Computed values

compound & symmetry & theory & remark & result \\
\hline
orthorhombic Li$_{2}$Fe$_{3}$N$_{3}$ & Cmcm & r²SCAN & - & maximum magnetic moment on an individual atom 3.12 μ_B; magnetization 0.00 T; FM stabilisation energy against the most favourable competing order -341 meV per magnetic atom \\
ZrVTe4 & P21/m & r²SCAN+rVV10 & the magnetic order is undecided & maximum magnetic moment on an individual atom 1.74 μ_B; magnetization 0.00 T; magnitude of the spin polarisation P at the Fermi energy 0.00 %; FM stabilisation energy against the most favourable competing order -1 meV per magnetic atom \\
orthorhombic Ni$_{2}$MoO$_{6}$ & C222 & r²SCAN+U & - & maximum magnetic moment on an individual atom 1.70 μ_B; magnetization 0.00 T; FM stabilisation energy against the most favourable competing order -25 meV per magnetic atom \\
tetragonal TaFe$_{2}$As$_{3}$ & I4/mmm & r²SCAN+rVV10 & the magnetic order is undecided & maximum magnetic moment on an individual atom 2.68 μ_B; magnetization 0.62 T; magnitude of the spin polarisation P at the Fermi energy 19 %; FM stabilisation energy against the most favourable competing order 2 meV per magnetic atom \\